| Compound | Space group | System | Method | Remark | Result | measured |
|---|---|---|---|---|---|---|
| Li4Al3 | Immm, No. 71 | - | PET-OMat-S (machine-learned potential) | - | volume 16.4 Å^3/atom | - |
| RbMgSbI6 | P312 | - | PET-OMAD-S (machine-learned potential) | without LO-TO splitting | ω_max(Γ) 212 cm^-1 | - |
| tetragonal scheelite BiVO4 | - | biaxially strained by +1.5% in the (110) plane | r²SCAN | - | softest optical mode frequency at q = 0 (negative if unstable) 31.97 cm^-1; mean high-frequency relative permittivity 6.295; n∞ (orientational average) 2.509 | unstrained BiVO4 (phase not stated): refractive index 2.45 (single crystal, at 670 nm, mean refractive index) |
| Al3PAs2 | P3m1 | +0.8% biaxial strain in the (0001) plane | r²SCAN | - | lattice strain Δd/d0 of the (0001) planes -0.390 % | - |
| BaSrAuP | F-43m | - | r2SCAN+rVV10 | - | E_f -1.04 eV atom⁻¹ | - |
| SrMgPCl | P3m1, No. 156 | - | LDA (VWN) | - | CBM effective mass 0.56 mₑ | - |
| CaSn2S3 | P-3m1, No. 164 | - | r²SCAN | - | orientationally averaged effective hole mass (harmonic average) 0.206 mₑ | - |
| Mg5PdIn | P4/mmm, No. 123 | - | rev-vdW-DF2 | - | E_f -0.25 eV atom⁻¹ | - |
| ordered Sr0.5Ca0.5O2 | C2, No. 5 | biaxially strained by -1.5% in the (001) plane | r²SCAN | - | energy relative to the unstrained structure 3.312 meV per atom; average in-plane stress (tensile positive) -2.366 GPa | - |
| AuAsO4 | I-4, No. 82 | - | GGA-PBEsol | - | softest optical mode frequency at q = 0 (negative if unstable) 168.0 cm^-1 | - |
| Ti3VSi4 | Pmmm, No. 47 | - | MN15-L | - | electronic density of states near the Fermi level (within about 0.2 eV) 0.567 states/eV per atom | - |
| Pb2MgSnTe4 | R3m | +2% biaxial strain in the (11-20) plane | HSE | - | softest optical mode frequency at q = 0 (negative if unstable) 30.75 cm^-1 | - |
| MgHfZn | P4/nmm, No. 129 | - | HSE | - | softest optical mode frequency at q = 0 (negative if unstable) 91.26 cm^-1 | - |
| Au3AgZn4 | R-3m, No. 166 | 5 GPa | GGA-PBEsol | - | calculated bandgap energy 0.00 eV | - |
| LuCuNO | P4/mmm, No. 123 | - | WC | - | calculated bandgap energy 0.00 eV | - |
| TiCrSe2 | P-31m | - | PBEsol+SOC | doubtful | electronic density of states near the Fermi level (within about 0.4 eV) 0.727 states/eV per atom; maximum site-projected spin moment 3.047 Bohr magnetons; max. abs. orbital moment on a single atom 0.019 Bohr magnetons | - |